DFT results

| Compound | Symmetry | Method | Index of refraction at 589 nm for light polarized perpendicular to the c-axis | Index of refraction for c-polarized light (589 nm) |
|---|---|---|---|---|
| Rb$_3$VCl$_7$ | P4/mbm | r2SCAN+U+rVV10 shifted to the HSE06 gap | 1.99 | 2.04 |
| AuGaS$_2$ | R-3m | r2SCAN shifted to the HSE06 gap | 2.94 | 3.20 |